DFT results

Task: estimate the PBEsol result for K2OsCl4Br2 [Imm2] (at 2 GPa).
Answer: maximum distance from Os to its first-shell neighbors 2.448 Å and volumetric strain -8.609 %